Calculated properties

vitreous GeS2, reaction S-S + H2O → S-OH + H-S of one molecule with one S-S bond, at one 2.02 Å bond picked as typical, with the attacked S bonded to 1 S and 1 Ge, and the leaving S to 1 S and 1 Ge at an angle of 105° to the bond, at the transition state / r²SCAN+rVV10 (remark: a learned potential made the glass; the highest of 2 saddles) / atoms-in-molecules (AIM) charge on the S undergoing attack: 0.13 e / Bader charge on the leaving S atom: -0.10 e / atoms-in-molecules (AIM) net charge of the molecule's oxygen: -1.08 e / partial charge (Bader) on the transferred H: 0.23 e